Computed values

PdAu (space group R-3m)
functional: GGA-PBE
average band velocity magnitude at E_F: 4.966 10⁵ m/s

Ta2O5 (space group Cmmm), tungsten dopant on a tantalum site (W_Ta), substituted fraction x = 1/8
functional: r²SCAN
remark: doubtful: it includes the strain energy of another functional's geometry
substitutional energy: 3.6 eV

Cu2GaAlO4 (space group P-3m1), zinc dopant on a copper site (Zn_Cu), -3% biaxial strain in the (0001) plane, 1/8 doping
functional: GGA-PBEsol
a: 2.824 Å
lattice parameter c: 11.60 Å
avg. dopant–NN distance (2 neighbors): 1.948 Å
volume change per atom: 0.892 %

MgZnSe2 (space group P3m1), (11-20) surface, 4.1 Å film
functional: GGA-PBE
VBM depth below vacuum: 6.2 eV